Simulation summary

r2SCAN meta-GGA run on WScYO6 (P-31c) finished: theoretical E_g^dir (with SOC) = 3.65 eV
r²SCAN+U run on BaNi2As2O8 (R-3) finished: phonon free energy at 50 K = 70 meV atom⁻¹, phonon free energy at 100 K = 68 meV atom⁻¹, phonon free energy at 200 K = 58 meV atom⁻¹, phonon free energy at 298 K = 41 meV atom⁻¹, phonon free energy at 600 K = -47 meV atom⁻¹, phonon free energy at 1000 K = -219 meV atom⁻¹